PET-OMat-S (machine-learned potential) gives Mo1 Ti3 in Amm2, no. 38 a ΔE_f of -0.02 eV per atom.

SevenNet-0 (machine-learned potential) predicts that PdNiAgSn in I-4m2 (remark: doubtful: it relaxed to a cell whose proportions differ from the given one's by over 8%) has a ΔE_f of -0.20 eV per atom.

PBEsol gives Sc2IrAg in P4/mmm a ΔE_f of -0.64 eV per atom.

HSE06 gives Au1 Cu5 In2 in I4/mmm, no. 139 (remark: doubtful: it includes the strain energy of another functional's geometry) a ΔE_f of -0.06 eV per atom.

optB86b-vdW gives Hf1 Y4 Zn6 Zr1 in C2/m, no. 12 (remark: doubtful: it includes the strain energy of another functional's geometry) a ΔE_f of -0.29 eV per atom.

r2SCAN+rVV10 gives Ga1 Ta1 Y1 in P4/nmm, no. 129 (remark: doubtful: it includes the strain energy of another functional's geometry) a ΔE_f of -0.45 eV per atom.

HSE06 gives S5 Te1 Zn6 in Cm, no. 8 a ΔE_f of -0.87 eV per atom.

HSE06 predicts that Au1 Cu1 Y2 in Fm-3m, no. 225 has a ΔE_f of -0.59 eV per atom.